First-principles data

With DFT (r2SCAN), we obtain for c-trizirconium tetranitride (#220) an incompressibility of 194 GPa. Experiment gives it a bulk modulus of 219 GPa (cubic (c-Zr3N4)).

Calculations on Re2Ni2OsIr (P21/m) with DFT (r2SCAN) yield an incompressibility of 336 GPa.

Calculations on Li2AuBi (#63) with r2SCAN+rVV10 yield an incompressibility of 35 GPa.

With DFT (r2SCAN), we obtain for D03 NdMg3 an incompressibility of 41 GPa.